Simulation summary

Formula & Symmetry & System & Method & Remark & Ionization energy [eV] \\
\hline
Ag1 Au1 In2 O4 (11$\bar{2}$0) & P$\bar{6}$m2, No. 187 & d$_{slab}$ = 8.2 Å & DFT-r2SCAN & - & 4.53 \\
ordered AlAs$_{0.75}$Sb$_{0.25}$ (11$\bar{2}$0) & R3m, No. 160 & d$_{slab}$ = 4.1 Å & DFT-PBE & - & 5.49 \\
YSbI6 & R3 & sheet, 1 layer & PBE+D3(BJ) & - & 6.24 \\
ordered In$_{0.5}$Ga$_{0.5}$Se & R3m, No. 160 & two-dimensional crystal, 4L & PBE+D3(BJ) & doubtful & 5.60 \\
Ge1 Mg1 O4 Sn2 & Pm, No. 6 & two-dimensional crystal, 2L & r2SCAN+rVV10 & doubtful & 4.27 \\
S1 Zn1 & - & (10$\bar{1}$0)-oriented slab, thickness ≈ 10 Å & PW91 & - & 6.07 \\
ordered Si$_{0.5}$Ge$_{0.5}$ (010) & Cm, No. 8 & 5.9 Å thick hydrogen-passivated film & PBE0@PBE & - & 5.45 \\
Cd1 Cl2 (001) & Pnnm, No. 58 & d$_{slab}$ = 3.9 Å & DFT-HSE06 & - & 8.82 \\
c-Si (111) & - & 6.3 Å thick hydrogen-passivated film & DFT-PBEsol & - & 4.89 \\
SnGe3O4 & - & sheet & DFT (LDA) & doubtful: it relaxed to a cell whose proportions differ from the given one's by over 8% & 5.58 \\
w-BN (10$\bar{1}$0) & P6$_3$mc, No. 186 & d$_{slab}$ = 11.0 Å & DFT-PBEsol & - & 6.48 \\
ordered ZnS$_{0.6}$Se$_{0.4}$ (11$\bar{2}$0) & R3m, No. 160 & d$_{slab}$ = 3.9 Å & DFT-PBEsol & - & 6.01 \\
AlCl3 & C2/m & sheet, 3 layers & PBE+D3(BJ) & - & 7.78 \\
FeCl3 & P312 & sheet, 1 layer & DFT-PBEsol & - & 7.10 \\
As1 Li1 Mn1 O4 (100) & I$\bar{4}$, No. 82 & d$_{slab}$ = 7.5 Å & DFT-PBE & - & 6.02 \\
high-temperature clinoenstatite (MgSiO$_3$) & C2/c, No. 15 & (001) facet, d$_{slab}$ = 9.9 Å & PBEsol+D3(BJ) & - & 6.19 \\